DFT results

BN glass (atomic ratio B:N = 54:46, mass density 2.716 g cm⁻³) | r²SCAN+rVV10 (remark: a learned potential made the glass) | pressure: -2.3 GPa